Calculated properties

At the derived from HSE06, and from the study of doping limits (r2SCAN+rVV10, against HSE06's band edges) level, Cd₂Ge₂As₃P in No. 5 shows an energy difference between the n-type and p-type doping limits of 1.43 eV. According to derived from HSE06, and from the study of doping limits (r2SCAN+rVV10, against HSE06's band edges), In2SnSe4 in C2/m has an energy difference between the n-type and p-type doping limits of 0.21 eV. According to derived from HSE06, and from the study of doping limits (r2SCAN, against HSE06's band edges), ZnHfN2 in P3m1 has an energy difference between the n-type and p-type doping limits of 1.06 eV. According to derived from HSE06, and from the study of doping limits (r2SCAN+rVV10, against HSE06's band edges), Al₅Sb₃Te₃ in No. 8 has an energy difference between the n-type and p-type doping limits of 0.60 eV.